Simulation summary

1. CaSc2Si2 [Pnma], no spin: r²SCAN ρ_calc 2.72 g/cm³, energy of cohesion 4.44 eV atom⁻¹, DOS(EF) 0.401 per eV per atom
2. Mo2Se5 [P1]: r²SCAN+rVV10 ρ_calc 6.34 g/cm³, energy relative to the most stable decomposition products 25 meV atom⁻¹, energy of cohesion 4.27 eV atom⁻¹
3. Mn4Ni2Cu2N [I4/mmm]: r²SCAN ρ_calc 7.46 g/cm³, energy relative to the most stable decomposition products 100 meV atom⁻¹, energy of cohesion 4.07 eV atom⁻¹, DOS(EF) 0.35 per eV per atom
4. K4V7CuAs8 [C2]: r²SCAN ρ_calc 4.24 g/cm³, energy relative to the most stable decomposition products 64 meV atom⁻¹, energy of cohesion 3.71 eV atom⁻¹, DOS(EF) 0.23 per eV per atom
5. Zr5GaBi [P-6]: r²SCAN ρ_calc 7.76 g/cm³, energy relative to the most stable decomposition products 60 meV atom⁻¹, energy of cohesion 5.19 eV atom⁻¹, DOS(EF) 0.62 per eV per atom
6. V6ZnSn [R-3m]: r²SCAN ρ_calc 6.87 g/cm³, energy relative to the most stable decomposition products 6 meV atom⁻¹, energy of cohesion 4.19 eV atom⁻¹
7. W2ReSi [P42/mmc]: r²SCAN ρ_calc 16.56 g/cm³, energy relative to the most stable decomposition products 182 meV atom⁻¹, energy of cohesion 7.03 eV atom⁻¹, DOS(EF) 0.46 per eV per atom
8. BaCu4N2 [R-3m]: r²SCAN ρ_calc 6.13 g/cm³, energy relative to the most stable decomposition products 160 meV atom⁻¹, energy of cohesion 4.02 eV atom⁻¹
9. Sc3CrC4 [Immm]: r²SCAN ρ_calc 4.22 g/cm³, energy relative to the most stable decomposition products -32 meV atom⁻¹, energy of cohesion 6.31 eV atom⁻¹, DOS(EF) 0.07 per eV per atom
10. Ti2RuSi [Fm-3m]: r²SCAN ρ_calc 6.41 g/cm³, energy of cohesion 5.57 eV atom⁻¹, DOS(EF) 1.211 per eV per atom
11. Al3NTe3 [P4/m]: r²SCAN+rVV10 ρ_calc 3.60 g/cm³, energy relative to the most stable decomposition products 163 meV atom⁻¹, energy of cohesion 4.06 eV atom⁻¹
12. Zr3TiN5 [Cmcm]: r²SCAN ρ_calc 6.23 g/cm³, energy relative to the most stable decomposition products 21 meV atom⁻¹, energy of cohesion 6.89 eV atom⁻¹, DOS(EF) 0.17 per eV per atom
13. FeRuO4 [I41md]: r²SCAN+U ρ_calc 5.81 g/cm³, energy relative to the most stable decomposition products -15 meV atom⁻¹
14. CuFeO2 [I41/amd]: r²SCAN+U ρ_calc 6.16 g/cm³, energy relative to the most stable decomposition products 172 meV atom⁻¹; vs measured: CuFeO2 (delafossite, R-3m): density 5.41 g/cm³
15. Ru3Ge2 [Pnma]: r²SCAN ρ_calc 9.79 g/cm³, energy relative to the most stable decomposition products 245 meV atom⁻¹, energy of cohesion 5.30 eV atom⁻¹, DOS(EF) 0.85 per eV per atom
16. Cs2Ni3F8 [C2/m]: r²SCAN+U ρ_calc 4.43 g/cm³, energy relative to the most stable decomposition products 50 meV atom⁻¹